DFT results

[HSEsol] tetragonal W3HfN2 (space group P4mm), neutral V_W center (site 2 of 3), 24-atom supercell: D(E) averaged from about 0.4 eV below to about 0.4 eV above EF = 0.320 states/eV per atom
[DFT (LDA)] orthorhombic Zr4BN2 (space group Cmcm), F_N center, substitution level 1/12: D(E) averaged from about 0.4 eV below to about 0.4 eV above EF = 0.441 states/eV per atom
[DFT (r2SCAN)] TiRuGe (space group Pnma), neutral Ge-on-Ti antisite, 24-atom cell: D(E) averaged from about 0.4 eV below to about 0.4 eV above EF = 0.419 states/eV per atom
[vdW-DF-cx] monoclinic Cr2La2C3 (space group C2/m), Cu_Cr center, substitution level 1/8: D(E) averaged from about 0.4 eV below to about 0.4 eV above EF = 0.686 states/eV per atom
[DFT (r2SCAN)] fcc Ir (space group Fm-3m), Mo substituting for Ir, 1 in 27: D(E) averaged from about 0.4 eV below to about 0.4 eV above EF = 0.781 states/eV per atom
[HSE12s] rhombohedral AlTi2N (space group R3m), vanadium substitutional on Ti (site 2 of 2), substitution level 1/14: D(E) averaged from about 0.4 eV below to about 0.4 eV above EF = 0.330 states/eV per atom
[DFT (r2SCAN)] L12 Pd3Y, neutral V_Pd center, 32-atom supercell: D(E) averaged from about 0.4 eV below to about 0.4 eV above EF = 0.450 states/eV per atom
[HSE12s] L12 Pt3Ti, Cr_Ti center, substitution level 1/8 (remark: doubtful): D(E) averaged from about 0.4 eV below to about 0.4 eV above EF = 0.317 states/eV per atom
[HSE12] HfTa2Pt2S10 (space group P-1), neutral Pt interstitial, 30-atom cell: D(E) averaged from about 0.4 eV below to about 0.4 eV above EF = 0.217 states/eV per atom
[DFT-PBEsol] KB6 (space group Pm-3m), Cl substituting for B, 1 in 24: D(E) averaged from about 0.4 eV below to about 0.4 eV above EF = 0.101 states/eV per atom
[TM] rhombohedral Zn8AuMg3 (space group R3m), Ga_Zn center (site 2 of 4), 3.12% Ga substitution: D(E) averaged from about 0.4 eV below to about 0.4 eV above EF = 0.267 states/eV per atom
[hybrid DFT (HSE06)] tetragonal ZnAu4Ba2Ge3 (space group P-4m2), Sb_Ge center (4-fold site), 16.7% Sb substitution: D(E) averaged from about 0.4 eV below to about 0.4 eV above EF = 0.376 states/eV per atom
[DFT-PBEsol] hexagonal CaC6 (space group P63/mmc), neutral Ca_i center, 42-atom supercell (remark: doubtful: the cell, or its vacuum, may be too small for this result): D(E) averaged from about 0.4 eV below to about 0.4 eV above EF = 0.185 states/eV per atom
[r²SCAN+D3(BJ)-ATM] orthorhombic La5Ge2Te (space group Fmmm), Bi_Ge center (site 2 of 2), substitution level 1/8: D(E) averaged from about 0.4 eV below to about 0.4 eV above EF = 1.084 states/eV per atom
[OFR2] tetragonal InAl3Ru4La2B2 (space group I4mm): D(E) averaged from about 0.4 eV below to about 0.4 eV above EF = 0.398 states/eV per atom
[DFT (r2SCAN)] monoclinic V2Ti6CN3 (space group Cm), Zr_Ti center (site 1 of 6), substitution level 1/18: D(E) averaged from about 0.4 eV below to about 0.4 eV above EF = 0.604 states/eV per atom
[r²SCAN+rVV10] tetragonal Rh2LaSi2N (space group I4/mmm), O_N center, substitution level 1/5: D(E) averaged from about 0.4 eV below to about 0.4 eV above EF = 0.363 states/eV per atom
[DFT-PBEsol] orthorhombic Ni2Pt3Pd2 (space group Fmm2): D(E) averaged from about 0.4 eV below to about 0.4 eV above EF = 1.571 states/eV per atom, spin polarization ratio near the Fermi energy = -21.26 %, maximum local spin moment = 0.725 μB
[DFT-PBEsol] orthorhombic ordered BaIn2.5Ga1.5 (space group C222), Zn_In center (site 2 of 4), substitution level 1/15: D(E) averaged from about 0.4 eV below to about 0.4 eV above EF = 0.294 states/eV per atom
[DFT (r2SCAN)] tetragonal Pd9Sc2Te (space group P4/mmm): D(E) averaged from about 0.4 eV below to about 0.4 eV above EF = 0.600 states/eV per atom
[WC] GaGe2Sb (space group I-42d), neutral Sb vacancy, 32-atom cell: D(E) averaged from about 0.4 eV below to about 0.4 eV above EF = 0.199 states/eV per atom
[DFT-PBEsol] Magnéli phase Ti5O9, C_O center (site 8 of 9), substitution level 1/18: D(E) averaged from about 0.4 eV below to about 0.4 eV above EF = 0.484 states/eV per atom, net magnetic moment of the simulation cell (spin only) = 0.000 μB, maximum local spin moment = 0.000 μB
[mBEEF] tetragonal AlCo2W (space group P4/mmm), Mo_W center, substitution level 1/8: D(E) averaged from about 0.4 eV below to about 0.4 eV above EF = 0.449 states/eV per atom
[MS-B86bl] NbAgIn2 (space group P4/mmm), neutral In vacancy, 32-atom cell: D(E) averaged from about 0.4 eV below to about 0.4 eV above EF = 0.375 states/eV per atom
[HSEsol] tetragonal Ir6FeW (space group P4/mmm), Au_Ir center (site 2 of 2), substitution level 1/24: D(E) averaged from about 0.4 eV below to about 0.4 eV above EF = 0.363 states/eV per atom, net magnetic moment of the simulation cell (spin only) = 0.000 μB, maximum local spin moment = 3.735 μB
[hybrid DFT (HSE06)] orthorhombic PbCa20Sb11 (space group Amm2): D(E) averaged from about 0.4 eV below to about 0.4 eV above EF = 0.199 states/eV per atom
[DFT (r2SCAN)] rhombohedral GaRh4Sc3 (space group R-3m), neutral Ga_Sc center (14-fold site), 32-atom supercell: D(E) averaged from about 0.4 eV below to about 0.4 eV above EF = 0.340 states/eV per atom
[hybrid DFT (HSE06)] orthorhombic ZrSc3N4 (space group Cmmm), O_N center (next to 4 Sc and 2 Zr), substitution level 1/16: D(E) averaged from about 0.4 eV below to about 0.4 eV above EF = 0.150 states/eV per atom
[hybrid DFT (HSE06)] cubic BiSnAg (space group F-43m): D(E) averaged from about 0.4 eV below to about 0.4 eV above EF = 0.312 states/eV per atom
[DFT (LDA)] LaYNiCu (space group Amm2): D(E) averaged from about 0.4 eV below to about 0.4 eV above EF = 0.861 states/eV per atom
[r²SCAN+SOC] tetragonal In5RhYb (space group P4/mmm) (remark: doubtful: the average over energy may be far from the value at the Fermi level itself, and can even change the other way): D(E) averaged from about 0.4 eV below to about 0.4 eV above EF = 1.395 states/eV per atom
[PBEsol+SOC] hexagonal Co3Si (space group P63/mmc): D(E) averaged from about 0.4 eV below to about 0.4 eV above EF = 1.366 states/eV per atom